FeCoPt2O6 (Cmmm, orthorhombic) by GGA-PBEsol -> density of states within about 0.4 eV of the Fermi level 0.521 states/eV per atom, spin polarisation near the Fermi level -74.41 %, largest spin moment on one atom 3.725 μB
hollandite-type KCr4O8, neutral O vacancy defect (VO) (site 1 of 2), 26 atoms/cell by r²SCAN -> density of states within about 0.4 eV of the Fermi level 0.297 states/eV per atom, spin polarisation near the Fermi level 100 %, net spin moment of the cell 20 μB, largest spin moment on one atom 2.257 μB